DFT results

amorphous SiO2 with 4.1 OH per nm², reaction O-H* + SiMe2(nBu)(NMe2) → O-SiMe2(nBu)* + HNMe2 (SiMe2(nBu)(NMe2) = butyl(dimethylamino)dimethylsilane), 1.45 nm² cell, gas at 10 Pa
functional: transition-state theory on optB88-vdW//r2SCAN+rVV10
remark: r2SCAN+rVV10 missed its lab check on sticking probabilities; one patch of a glass that a learned potential made; the slab has a lower form; with estimated vibrations
Arrhenius activation energy referenced to the adsorbed state at 250 °C: 0.71 eV
log10(k/s⁻¹) from the adsorbed state at 250 °C: 5.0
log10 of the rate constant of the reverse reaction in s⁻¹ at 250 °C: 7.2
log10 γ (γ = reaction probability per collision) at 250 °C: -1.1